With rev-vdW-DF2//r²SCAN+rVV10, we obtain for the reaction RuCpEt(CO)2 → Ru(C5H5)Et(CO)* + CO* (RuCpEt(CO)2 = dicarbonyl(cyclopentadienyl)(ethyl)ruthenium) at a full inhibitor layer of bis(dimethylamino)dimethylsilane (bound by SiMe2(NMe2)2 → SiC4H12N* + C2H6N*; 1.1 per nm²), less one molecule per cell, on clean TiN(100) surface (1.78 nm² cell) (remark: not checked against measurements; other bonds change too) a reaction energy to the adsorbed products, relative to the separated reactants of -0.79 eV.

Calculations on the reaction C4H10O3P* + H2O → BuPO3H2 + OH* at a full inhibitor layer of butylphosphonic acid (bound by BuPO3H2 → PC4H10O3* + ½ H2; 5.2 per nm²) on bare cubic TaN(100), distorted (1.54 nm² cell) with RPBE//r²SCAN+rVV10 (remark: r2SCAN+rVV10 missed its lab check on layers' densities and losses; a structure isn't fully relaxed; other bonds change too; the ideal slab's distortion is peculiar to this cell; the reference surface relaxed to a lower form) yield a ΔEr for non-interacting reactants going to non-interacting products of 0.38 eV and an E_des of the gaseous product of -0.66 eV.

Calculations on the reaction W(CO)6 → W(CO)5* + CO* at a full inhibitor layer of aniline (bound by aniline → C6H6N* + ½ H2; 2.7 per nm²), less one molecule per cell, on clean W(110) surface (1.48 nm² cell) with optB88-vdW//r²SCAN+rVV10 (remark: not checked against measurements; other bonds change too) yield a reaction energy to the adsorbed products, relative to the separated reactants of -3.42 eV.

Calculations on the reaction [C6H6N]* + HfCl4 → Cl* + [C6H6N]HfCl3 at a full inhibitor layer of aniline (bound by aniline + OH* → C6H6N* + H2O; 4.6 per nm²) on hydroxylated monoclinic HfO2(-111), with 2.3 terminal OH and 2.3 bridging OH per nm² (1.31 nm² cell) with rev-vdW-DF2//r²SCAN+rVV10 (remark: not checked against measurements) yield a reaction energy to the adsorbed products, relative to the separated reactants of -0.32 eV and a ΔEr for non-interacting reactants going to non-interacting products of 0.31 eV.

Calculations on the reaction Hf(MeCp)2Me2 → HfC7H10* + C6H7* + CH3* (in which further bonds part too; Hf(MeCp)2Me2 = dimethylbis(methylcyclopentadienyl)hafnium) on clean Ru(0001) surface (1.57 nm² cell) with optB88-vdW//r²SCAN+rVV10 (remark: not checked against measurements; other bonds change too) yield a reaction energy before product desorption, relative to the separated reactants, with the surface annealed of -3.51 eV.

With HSE06-D3(BJ)//r²SCAN+rVV10, we obtain for the reaction Mo(PhEt)2 → Mo(PhEt)* + PhEt (Mo(PhEt)2 = bis(ethylbenzene)molybdenum) on α-cristobalite SiO2(101) with 4.9 single silanols per nm² (1.63 nm² cell) (remark: not checked against measurements) a ΔEr for non-interacting reactants going to non-interacting products of 2.27 eV.

With rev-vdW-DF2//r²SCAN+rVV10, we obtain for the reaction C7H5O2* → C7H5O* + O* at a full inhibitor layer of benzoic acid (bound by PhCOOH → C7H5O2* + ½ H2; 5.4 per nm²) on clean Cu(111) surface (1.48 nm² cell) (remark: r2SCAN+rVV10 missed its lab check on layers' densities and losses; other bonds change too; the products may lie far above their lowest places) an energy change of reaction, with the products still adsorbed of 2.09 eV.

With r²SCAN+rVV10, we obtain for the reaction O-H* + MoO2(acac)2 → O-MoO2(acac)* + Hacac (MoO2(acac)2 = bis(acetylacetonato)dioxomolybdenum) at a full inhibitor layer of (dimethylamino)trimethylsilane (bound by SiMe3(NMe2) + H* → SiC3H9* + C2H7N; 2.7 per nm²) on non-crystalline Al2O3 with 7.2 surface OH groups per square nanometer (1.11 nm² cell) (remark: not checked against measurements; one patch of a glass that a learned potential made; the slab has a lower form) a reaction energy to the adsorbed products, relative to the separated reactants of -0.60 eV and a ΔEr for non-interacting reactants going to non-interacting products of -0.11 eV.

With optB88-vdW//r²SCAN+rVV10, we obtain for the reaction Ru(cymene)(chd·H)* + H2 → RuH(cymene)* + chd·H2 on amorphous Si3N4 with 4.3 NH2 and 4.3 NH per nm², carrying the product of N-H* + Ru(cymene)(chd) → N-Ru(cymene)(chd·H)* (1.16 nm² cell) (remark: not checked against measurements; its edge-sharing tetrahedra may be unusually reactive; one patch of a glass that a learned potential made; the reference surface relaxed to a lower form; the slab has a lower form; the surface rearranged as it relaxed) a ΔEr for non-interacting reactants going to non-interacting products of 1.31 eV.